cubic CaGd<sub>2</sub>O<sub>4</sub> (Fd-3m, cubic) | Boltzmann equation in r²SCAN | off-diagonal share of the lattice thermal conductivity at 300 K from r2SCAN Boltzmann transport: 3.00 % | mean relative phonon linewidth at 300 K (r2SCAN): 2.0 %
monoclinic Ca<sub>4</sub>SiN<sub>4</sub> (P2<sub>1</sub>/c, monoclinic) | HSE06 | κ<sub>L</sub> along the highest-κ<sub>L</sub> direction (BTE, HSE06, 300 K): 4.21 W/(m K)
Sn5SbTe4 (I4/mmm) | r2SCAN | intermediate-to-maximum principal plasma frequency ratio: 1 | solar-weighted absorptance of a planar surface: 29 % | luminous transmittance in daylight (10 nm film): 13 % | plasmonic FOM (−Re ε/Im ε) at 633 nm: 0.77 | reflectance (633 nm): 77 % | 633 nm reflectivity contrast between light polarizations: 2 points
TaAu3 (P4/nmm) | r2SCAN | density ρ: 18.24 g/cc | formation energy ΔE<sub>cp</sub> relative to the most competing phases: 8 meV per atom | cohesive energy (E<sub>coh</sub>): 4.62 eV/atom | D(E<sub>F</sub>): 0.38 per eV per atom
trigonal Sc<sub>2</sub>Rh<sub>3</sub>In (P-3m1, trigonal) | r2SCAN | G: 73 GPa | Young modulus: 191 GPa
monoclinic ScNbO<sub>2</sub>(SeO<sub>3</sub>)<sub>2</sub> (P2<sub>1</sub>/c, monoclinic) | Boltzmann equation in r²SCAN | off-diagonal share of the lattice thermal conductivity at 300 K from r2SCAN Boltzmann transport: 54.11 % | ratio of maximum to minimum directional lattice thermal conductivity at 300 K from the Boltzmann transport equation with the r2SCAN functional: 1.50 | smallest eigenvalue of the κ<sub>L</sub> tensor at 300 K (r2SCAN-BTE): 0.77 W/(m K) | mean relative spectral width of the phonon modes at 300 K from Boltzmann transport theory at the r²SCAN level: 4.84 %
hexagonal LuScO<sub>3</sub> (P6<sub>3</sub>cm, hexagonal) | r2SCAN | atomic volume: 13.0 Å³/atom
monoclinic Pd(HF<sub>2</sub>)F<sub>4</sub> (C2/c, monoclinic) | r2SCAN (remark: the magnetic order is undecided) | net spin moment: 0.00 Bohr magnetons per atom